Calculated properties

compound, symmetry, theory, computed minimum vertical gap between the valence and conduction bands [eV]
BiNa7S2, "I41md, #109", r2SCAN+rVV10, 1.19